When the band of the antisymmetric C-H stretch of CH2 bonded to two C (one mode per cell) at the reacting site before the step O-H* + O-Ru(EtCp)* → (O)2Ru* + EtCpH (earlier: Ru(EtCp)(dmpd) binds at O-H and loses dmpd as Hdmpd; dmpd = 2,4-dimethylpentadienyl) on amorphous SiO2 with 4.1 OH/nm² (1.5 nm² cell) is calculated with GGA-PBEsol (remark: not checked against measurements; one small patch, and a learned potential made the glass; rough, from few k-points), the IR intensity per cell summed over both in-plane directions is 1.9 km/mol.